Calculated properties

We ran hybrid DFT (HSE06) on Li3RhO4 (Cmmm) (-2% biaxial strain in the (010) plane) and found that its highest zone-centre vibration of the computed cell is 715.0 cm⁻¹, its largest spin moment on one atom is 0.982 μB, its energy relative to the unstrained cell is 3.966 meV/atom and its mean in-plane stress, positive in tension is -3.773 GPa.

When Ra2LaBiO6 (R-3) is calculated with PET-MAD-S 1.6 (machine-learned potential) (remark: doubtful: the cell is unstable against strain in DFT), the shear modulus (Hill average) is 53.59 GPa, the Young's modulus (Hill average) is 138.7 GPa, the elastic constant C11 is 194.2 GPa, the elastic constant C12 is 78.70 GPa, the elastic constant C13 is 77.38 GPa and the elastic constant C33 is 157.3 GPa.

We ran DFT-PBEsol on BaSr2O3 (Immm) and found that its lowest optical phonon at the zone centre (negative if imaginary) is 74.15 cm⁻¹, its mean electronic relative permittivity is 4.043 and its long-wavelength refractive index (mean over directions) is 2.011.

When RbAlS2 (C2/c) is calculated with r2SCAN-L, the volume is 28 Å³/atom.

We ran DFT (LDA) on TaZn3 (P-6m2) and found that its density of states within about 0.2 eV of the Fermi level is 0.528 states/eV per atom and its mean Fermi velocity is 5.358 10⁵ m/s.

We ran optB86b-vdW on YHfZr2 (Cmmm) and found that its volume is 24 Å³/atom.

We ran rVV10 on PoCl (C2/m) and found that its bulk modulus is 19 GPa.

When NiCoSe2 (R-3m) is calculated with DFT-PBEsol, the bulk modulus is 95 GPa.

When RuAuO3 (Pmmm) is calculated with r2SCAN+rVV10, the formation energy is -0.7 eV/atom.

We ran DFT-PBEsol on Al3B2P4Sb (R3m) and found that its theoretical band gap is 0.0 eV.

We ran PET-OMat-S (machine-learned potential) on α-WSnO4 (+1.5% biaxial strain in the (001) plane) and found that its energy relative to the unstrained cell is 3.225 meV/atom and its mean in-plane stress, positive in tension is 2.354 GPa.

When SnGe3O4 (P1) (+1.5% biaxial strain in the (001) plane) is calculated with r2SCAN+rVV10, the lowest optical phonon at the zone centre (negative if imaginary) is 93.58 cm⁻¹.

When K2SnSeTe (P21/m) is calculated with BLYP, the hole mass (harmonic mean over directions) is 0.457 m_e.

We ran SevenNet-l3i5 (machine-learned potential) on Mn5SSe3Te (R3m) (remark: not the ground state) and found that its bulk modulus is 52 GPa.

We ran DFT (LDA) on Ti5MoCo4 (P4/mmm) and found that its density of states within about 0.2 eV of the Fermi level is 1.034 states/eV per atom.

We ran DFT (LDA) on silicon phosphide (P63/mmc) (remark: doubtful: it includes the strain energy of another functional's geometry) and found that its energy relative to the R-3m structure is 119.9 meV/atom.

When V4SnO2Se (P-6m2) is calculated with hybrid DFT (HSE06), the theoretical band gap is 0.0 eV.

When Pd2AuZn3 (P4/mmm) (+1.5% biaxial strain in the (001) plane) is calculated with hybrid DFT (HSE06), the volume is 15 Å³/atom.

When Ge4Se3Te (Cmmm) is calculated with DFT-PBEsol (remark: without LO-TO splitting), the highest zone-center phonon frequency is 186 cm-1.

When BaMg2AgAu (I4mm) is calculated with r2SCAN+SOC, the density of states within about 0.2 eV of the Fermi level is 0.470 states/eV per atom.

We ran MS-B86bl on TaTiMoS6 (P3m1) (remark: doubtful: it includes the strain energy of another functional's geometry) and found that its formation energy is -0.9 eV/atom.

We ran MACE-MPA-0 (machine-learned potential) on potassium ozonide (P21) (remark: doubtful: it relaxed to a cell whose proportions differ from the given one's by over 8%) and found that its lowest optical phonon at the zone centre (negative if imaginary) is 50.21 cm⁻¹.

When ordered Mg0.5Zn0.5Te (Pmn21) is calculated with TASK, the theoretical smallest direct gap is 3.152 eV.

When Al3Ge (Fm-3m) is calculated with PET-OMat-S (machine-learned potential) (remark: without LO-TO splitting), the highest zone-center phonon frequency is 229 cm-1.